Computed values

harmonic transition-state theory on optB88-vdW//rev-vdW-DF2 gives WO(CH3)Cl3* + H* -> WOCl3* + CH4* on W (110) (remark: the same calculation in rev-vdW-DF2 missed its lab check on barriers; the barrier may be far too high, as the path may not begin at the reactant's lowest pose) a log10 of the forward rate constant in s⁻¹ (200 °C, per site at unit coverages) of 0.4, a log10 of the forward rate constant in s⁻¹ (300 °C, per site at unit coverages) of 2.7, a log10 of the forward rate constant in s⁻¹ (400 °C, per site at unit coverages) of 4.3 and a log10 of the backward rate constant in s⁻¹ (300 °C, per site at unit coverages) of -3.6.
r2SCAN ΔSCF on HSE06 geometries predicts that a Si atom (bonded to 3 Si at 2.36 to 2.50 Å; 2.1 Å from the defect's centre; 8.2 Å into the Si from the other interface) at a Si vacancy (charge 0; 9.3 Å into the Si from the interface) in a stack of Si3N4 on (001) silicon (remark: atoms' shifts narrowly missed their lab check; one small model of the interface; the frozen core made Si's shifts 12% too large in test molecules) has a core-level Si 2p binding-energy shift (relative to the same atom without the defect) of -0.08 eV.
PW6B95-D3(BJ)//ωB97X-D3(BJ) predicts that the gas-phase formation of SiHCl2OC(CH3)(O) and H2 from SiH2Cl2 and CH3C(O)OH by protonolysis has a reaction enthalpy at 298 K of -82.4 kJ/mol.
ωB97M-V/SMD//B3LYP-D4 gives the second transition state in the aqueous oxidation of the Ge-Si bond of GeH(GeH3)2-SiH3 (a cluster model of SiGe) by HO2⁻ (3 further explicit waters, etchant at 1 mol/L, multistep oxidation; at this point: Ge-Si breaks) a Ge-Si Wiberg bond order (bond to the leaving group) of 0.44 and an intrinsic atomic orbital charge on the central Ge of -0.20 e.
ωB97X-D3(BJ) gives gas-phase abstraction from SiH3N(CH3)2 by CF3 to form SiH3N(CH2)(CH3) and CHF3 a C-H distance (new bond in the second product) of 1.10 Å, a C-H Mayer bond order (new bond in the second product) of 0.99 and a Hirshfeld charge on the C in the second product of 0.21 e.
r2SCAN+rVV10 predicts that SiHCl3* on rutile TiO2(110) fluorinated with 5.2 on-top and 5.2 bridging F per nm² (coverage 0.87 per nm², reacted: split into SiCl3 (on O) and H (on O), 1 Si-H bond opened) (remark: not checked against measurements; electrons probably enter the slab's conduction band, so it's sensitive to the cell and method; depends on the slab's thickness; the surface is metastable, as it has a lower form; other products may be lower) has a reactive adsorption energy from the gas (negative if exothermic) of -1.85 eV.
LAK on r2SCAN geometries predicts that a Ga atom (bonded to 4 O; 3.12 Å from the defect) at an O vacancy (charge 0; the missing O was bonded to 3 Ga; nearest metals Ga at 1.4 Å, Ga at 1.6 Å, Ga at 2.3 Å, Ga at 3.1 Å and Ga at 3.6 Å) in amorphous Ga2O3 (remark: such values missed their lab check; a learned potential made the glass) has a quadrupole coupling C_Q of ⁷¹Ga of -14.2 MHz.
rev-vdW-DF2 gives the band of the skeletal bend at Si bonded to C, two O and Si (mixed with the motion of the slab's own bonds; the 3rd highest in wavenumber of 3 such; one mode per cell) at the reacting site after the step Si-H* + SiPh(OMe)3 → Si-SiPh(OMe)2* + MeOH on H/Si(100)-(2×1) at 1 ML coverage (one H on each dimerized Si) (supercell cross-section 1.2 nm²) (remark: not checked against measurements; the product may have lower forms; less sure, as it couples to atoms that were held) an infrared intensity (per cell, field normal to the surface) of 0.6 km/mol.
r2SCAN gives an As vacancy near the interface of Al2O3 on cation-terminated In0.5Ga0.5As(001) (7.9 Å into the In0.5Ga0.5As from interface 1, the upper cation-terminated (001) face of In0.5Ga0.5As against Al2O3, at a site bonded to 2 Ga + 2 In, Fermi level at the VBM of In0.5Ga0.5As, against grey As) (remark: one site in one model; not checked against measurements) a formation energy (charge +1) of 2.39 eV, a formation energy (charge 0) of 2.88 eV and a formation energy (charge -2) of 4.20 eV.
RPBE at r2SCAN's lattice predicts that the Si–Ge complex (Si(In)–Ge(In)) in bixbyite indium sesquioxide (Ia-3) (charge +2, C1 symmetry, local vibrational mode: the highest of 5 found about its light atoms, mainly a stretch of O-Si) (remark: its lab check passed, but had no case like this) has a harmonic wavenumber of 780 cm-1.
r2SCAN+rVV10//rev-vdW-DF2 predicts that the reaction Ta(HN(CH3)2)(N(CH3)2)4(NH2)* → Ta(N(CH3)2)4(NH2)* + HN(CH3)2* on N-terminated ε-TaN(10-11) (remark: this method puts whole depositions too far uphill) has a reaction energy (each species adsorbed separately) of -3.02 eV.
RPBE//rev-vdW-DF2 gives MoI4* → MoI3* + I* on Cl-precovered, Si-terminated Mo3Si(110) (7.4 Cl/nm²) (cell cross-section 1.35 nm^2) (remark: the layer rearranges into a higher form than its reference, and a lower one may exist; any barrier to entering the layer is left out) an energy of the transition state relative to the gas-phase reactant of 0.90 eV.